Simulation summary

LDA gives rhombohedral IrCsS2 (R-3m) (remark: doubtful) an average DOS within approximately ±0.2 eV of the Fermi level of 0.594 states/eV per atom.
PBEsol+SOC predicts that rhombohedral VNa3H6 (R-3) has an average DOS within approximately ±0.2 eV of the Fermi level of 0.705 states/eV per atom, a largest local spin magnetic moment μ_spin of 1.740 μB and a largest single-atom μ_orb (magnitude) of 0.081 μB.
r2SCAN+SOC gives monoclinic Ga3BAsSb2P (Pm) an average DOS within approximately ±0.2 eV of the Fermi level of 0.038 states/eV per atom.
PBEsol predicts that tetragonal Sn2ZrTiP2 (P4mm) has an average DOS within approximately ±0.2 eV of the Fermi level of 0.497 states/eV per atom.